First-principles data

Adsorbed atomic H on the (111) surface of Co (Fm-3m) (unreconstructed, with the B step (close-packed, with a triangular microfacet), on the vicinal (332) surface with terraces 11.3 Å wide, one H per 7.3 Å of step, with H at the step, in an hcp hollow, bonded to 2 Co of the terrace and 1 Co of the step's edge) was studied in r2SCAN+rVV10 on rescaled PBEsol geometries, where its atomic magnetic moment of hydrogen equals 0.0 μB.